transition-state theory on HSE06-D3(BJ)//r²SCAN+rVV10 predicts that the etch step (*O)3SiF + Cl2(g) → (*O)2SiClF + *OCl (Cl2 breaking the Si-O back bond) on (101) surface of α-cristobalite SiO2 with a single-silanol density of 4.9 nm⁻² (computational cell spanning 1.63 nm² in the surface plane) (remark: r2SCAN+rVV10 missed its lab check on barriers; a lower path may exist) has a log₁₀[r(1 Torr, 25 °C)/s⁻¹] for reaction from the gas phase (r per free site) of -55.4, a log₁₀[r(1 Torr, 250 °C)/s⁻¹] for reaction from the gas phase (r per free site) of -30.5, a log₁₀[r(1 Torr, 600 °C)/s⁻¹] for reaction from the gas phase (r per free site) of -17.1, a common logarithm of the rate coefficient in s⁻¹ for crossing the barrier from the adsorbed state at 25 °C of -50.7, a common logarithm of the rate coefficient in s⁻¹ for crossing the barrier from the adsorbed state at 250 °C of -23.6 and a common logarithm of the rate coefficient in s⁻¹ for crossing the barrier from the adsorbed state at 600 °C of -9.2.